## orthorhombic Pca2_1 ZrO2 with La and Si on 6.25% and 3.12% of the cation sites and compensating V_O on 1.56% of the O sites, zero stress, one Zr29La2SiO63 special quasirandom structure (SQS)
r2SCAN+rVV10 results
remark: not checked against measurements; uncertain, as one strain is very soft
Hill average of the bulk modulus, K_H: 138 GPa
Hill average of the shear modulus, μ_H: 45 GPa

## GaCl3 adsorbed on bare Cu(111), coverage 1.14 per nm², reacted: split into GaCl (on Cu) and 2 × Cl (on Cu), 2 Ga-Cl bonds opened
rev-vdW-DF2 results
minimum Ga-Cu distance between adsorbate Ga and surface Cu: 2.43 angstrom